Computed values

At the RPBE//rev-vdW-DF2 level, a layer of atomic iodine adsorbed on silicon-terminated C49-TiSi2(021) (cell axes ordered a < c < b) (1.36 nm² of surface per periodic cell) (remark: not checked against measurements; the surface itself rearranges) shows an average formation energy per adsorbate with respect to I2 gas, 8.8 adsorbates/nm² of -0.49 eV.
At the harmonic transition-state theory on rev-vdW-DF2 level, the reaction SiH2N(C(CH3)(NCH3))(CH3)* → SiHN(C(CH3)(NCH3))(CH3)* + H* on Sc/Si-terminated ScSi(010) (axes c < a < b) (remark: this method missed its lab check on barriers; the program warned about an electronic state; no saddle, as the path falls straight to the products) shows a log10 of the forward rate constant in s⁻¹ at 200 °C of 8.1, a log10 of the forward rate constant in s⁻¹ at 300 °C of 8.8, a log10 of the forward rate constant in s⁻¹ at 400 °C of 9.4 and a log10 kb (s⁻¹ per site, unit coverages) at 300 °C of 6.5.
At the transition-state theory on HSE06-D3(BJ)//r2SCAN+rVV10 level, the reaction [C11H19O2]* + HfCl4 → Cl* + [C11H19O2]HfCl3 at a full inhibitor layer of 2,2,6,6-tetramethyl-3,5-heptanedione (enol) (bound by Hthd + NH2* → C11H19O2* + NH3; 1.7 per nm²) on amorphous Si3N4 with 4.3 NH2 and 4.3 NH per 100 Å² of surface (1.16 nm² periodic slab, gas held at 10 Pa) (remark: not checked against measurements; from a constrained structure, not a true saddle; its edge-sharing tetrahedra may be unusually reactive; one patch of a glass that a learned potential made; the final products' energy is unknown; the slab has a lower form; with estimated vibrations) shows a log10 of the net turnover frequency in s⁻¹ at 150 °C, neglecting competing reactions of -34.8, a log10 of the net turnover frequency in s⁻¹ at 250 °C, neglecting competing reactions of -28.5 and a log10 of the net turnover frequency in s⁻¹ at 350 °C, neglecting competing reactions of -24.2.
According to r2SCAN+rVV10, the removal of one surface atom as MoF6(g) on F-adsorbed Mo(100) (θ = 7.6 F/nm², initially adsorbate-free surface) (simulation cell with a 0.79 nm² cross-section parallel to the surface) (remark: not checked against measurements; an upper bound; r2SCAN+rVV10's magnetism here may be an artefact) has a removal energy at the easiest site found, with any ligands taken from the surface of 9.63 eV.
At the optB88-vdW//rev-vdW-DF2 level, conversion of surface-bound cyclo[C(CHCH)CHCHCHCH] to cyclo[C(CHC)CHCHCHCH] by O adatoms, with OH* as co-product, on Rh(111) (remark: not checked against measurements) shows a reaction energy with each species adsorbed separately of 0.31 eV.
At the PBE0-D3(BJ) level, gaseous [SnI2]2 shows a shortest center-to-ligand Sn-I distance of 2.755 Å, a longest Sn–I distance from central atom to ligand of 2.990 Å, a central Sn atomic charge from intrinsic atomic orbitals of 0.42 e, a Bader charge of the central Sn atom of 0.96 e and a r(M···M) between the two central atoms of 3.861 Å.
At the r2SCAN on HSE06 geometries level, an antimony substitutional paired with an interstitial carbon atom in diamond cubic silicon in Fd-3m, no. 227 (q = 0, S = 1/2, approximate Cs symmetry) shows a total net spin on carbon atoms of 0.01 electrons, a total net spin on antimony atoms of 0.03 electrons and a total net spin on silicon atoms of 0.96 electrons.
At the rev-vdW-DF2 level, BBB on the Si-terminated (111) surface of NiSi2 (remark: the surface itself rearranges) shows a shortest adsorbate-to-substrate B–Si bond distance of 1.96 Å, a shortest adsorbate-to-substrate B–Ni bond distance of 2.04 Å and a length of the longest B-B bond within the adsorbed species of 1.68 Å.